Calculated properties

Formula, Symmetry, System, Method, Remark, Result
SrCuFeF₆ (strontium copper iron fluoride), #163, -, PBE+U, -, maximum local spin moment 4.010 μB
CoCdZn4O6, R3, -, WC, -, maximum local spin moment 2.591 μB
Sr₂RuTiO₆ (strontium ruthenium titanium oxide), #123, -, GGA-PBEsol, doubtful, maximum local spin moment 0.312 μB
Sr₂Ni₂Si₃ (strontium nickel silicide), #63, -, GGA-PBE, -, maximum local spin moment 0.000 μB
Hf₆Fe₇Ga₁₆ intermetallic, #139, -, GGA-PBE, -, maximum local spin moment 1.650 μB
TlCdVF₆ (thallium cadmium vanadium fluoride), #102, -, PBE+U, -, maximum local spin moment 1.900 μB
CoCl₂ (cobalt chloride), -, "freestanding sheet, uniaxial strain of -1.5% parallel to the shortest primitive vector", GGA-PBEsol, -, maximum local spin moment 2.464 μB; energy difference ΔE with respect to the unstrained lattice 0.166 meV per atom; uniaxial stress as force per unit width (positive for tension) -0.108 N/m
MoReS₇SeV₂, -, "freestanding sheet, at the lattice parameters of W₂MoReSeS₇", r²SCAN, -, maximum local spin moment 0.693 μB
Pb₂NiWO₆ (lead nickel tungsten oxide), #225, -2% uniaxial strain parallel to [001], HSE, -, maximum local spin moment 1.742 μB
MgMn₂Se₄ (magnesium manganese selenide), #227, -, r2SCAN+rVV10, -, maximum local spin moment 3.791 μB
GdZnPb intermetallic, #194, -, GGA-PBEsol, -, maximum local spin moment 6.972 μB
NiCl₂ (nickel chloride), -, freestanding sheet, PW91+U, -, maximum local spin moment 1.716 μB
SrCoNiF₇ (strontium cobalt nickel fluoride), #5, -, r²SCAN, -, maximum local spin moment 3.190 μB
TlCuMnN₂ (thallium copper manganese nitride), #115, -, HSE, -, maximum local spin moment 3.126 μB
As₃MnO₉Rb, #188, -, PBE+U, -, maximum local spin moment 4.620 μB
AsFeSY, #129, FM spin arrangement, HSE, -, maximum local spin moment 2.807 μB
CdFeTe₂ (cadmium iron telluride), #115, "biaxial ε_∥ = +1%, (001) plane", GGA-PBE, -, maximum local spin moment 3.029 μB; energy difference ΔE with respect to the unstrained lattice 0.658 meV per atom; average of the two in-plane principal stresses (tension taken as positive) 0.396 GPa
Ni₂Ga₄O₉ (nickel gallium oxide), #55, -, r²SCAN, -, maximum local spin moment 1.350 μB
LaFe10Ga3C, Fmm2, -, GGA-PBE, -, maximum local spin moment 2.550 μB
GdPtGa intermetallic, #62, -, PBE+U, -, maximum local spin moment 6.920 μB
LiMg₂Mn₃O₈ (lithium magnesium manganese oxide), #160, -, PBE+U, -, maximum local spin moment 3.510 μB
Ag₂Co₂O₇Si₂, #40, -, r²SCAN, -, maximum local spin moment 2.640 μB
LaGdV₂O₆ (lanthanum gadolinium vanadium oxide), #123, at a pressure of 4 GPa, GGA-PBE, not the ground state, maximum local spin moment 6.668 μB
bixbyite Gd₂O₃, -, -, HSEsol, -, maximum local spin moment 6.869 μB